Task: estimate the PBEsol result for LaBiS (P4/nmm) (remark: doubtful: the k-mesh, or the interpolation on it, may be too coarse).
Answer: density of states within about 0.2 eV of the Fermi level 0.110 states/eV per atom

Q: What does r²SCAN give for Co4Pt5Ni (P2/m)?
A: The density of states within about 0.2 eV of the Fermi level is 0.755 states/eV per atom, the spin polarisation near the Fermi level is -59.35 % and the largest spin moment on one atom is 2.125 μB.